Simulation summary

YBiCu2Te4 in P2/m by N12 (remark: doubtful) → electron band mass 0.52 m0
BaCu2O3 in Cmmm by SevenNet-0 (machine-learned potential) → ΔE_f -1.32 eV per atom